Co(tmeda)Cl2(ads) + SiI3(ads) → Co(tmeda)Cl(ads) + SiClI3(ads) on CoSi2(111) with Si termination (tmeda: tetramethylethylenediamine) was studied in r2SCAN+rVV10//rev-vdW-DF2 (remark: the same calculation in rev-vdW-DF2 missed its lab check; close to its periodic image, so may depend on the cell's size; the path may rise further; the barrier may be far too high, as the path may not begin at the reactant's lowest pose; only an estimate, as no saddle converged), where its activation barrier from the separately adsorbed reactants equals 1.99 eV.